Computed values

Formula, Space group, Functional, Lowest optical phonon at the zone centre (negative if imaginary) [cm⁻¹]
triclinic SnGe2S5Te, #1, rVV10, 64.05